DFT results

## NaLiCu$_{2}$Te$_{2}$ [P4/nmm, #129]
HSE results
volume: 21.1 Å³ per atom

## Ge3Te2S [P3m1]
GGA-PBE results
calculated E$_{g}$^dir: 0.71 eV

## Li$_{4}$SnO$_{4}$ [Cmcm, #63]
r²SCAN results
volumetric mass density: 3.72 g/cc
cohesive energy per atom: 4.34 eV/atom

## defect chalcopyrite CdGa2S4 [I-4]
HSEsol results
calculated E$_{g}$^dir: 3.30 eV
volumetric mass density: 4.07 g/cc
decomposition energy ΔE$_{d}$ (compound minus competing phases): -30 meV per atom
measured: smallest direct gap 3.44 eV (optical absorption), density 4.03 g/cm³ (defect chalcopyrite)

## La$_{2}$MgVO$_{6}$ [R$\bar{3}$, #148]
r2SCAN+U results
calculated bandgap: 1.19 eV

## CaPt$_{3}$P [P4/nmm, #129]
r2SCAN+rVV10 results
volume: 17.4 Å³ per atom

## Li4Eu3Sb4 [Immm]
r²SCAN results
ΔE$_{f}$: -1.04 eV/atom

## HgMo$_{6}$Se$_{2}$S$_{6}$ [R$\bar{3}$, #148]
r²SCAN results
ΔE$_{f}$: -0.67 eV/atom